Calculated properties

Q: What does HSE06+D3(BJ) give for an O dangling bond (backed by three Hf) near the interface of amorphous HfO2 on monolayer WS2 (in the amorphous HfO2, 1.5 Å away from interface 2) (remark: one site in one model; shallow levels aren't counted; the defect moves or rebonds away from this site)?
A: The stable charge q (EF at the ML WS2 VBM) is 1 e and the stable charge state with the Fermi level at the conduction band minimum of monolayer WS2 is -1 e.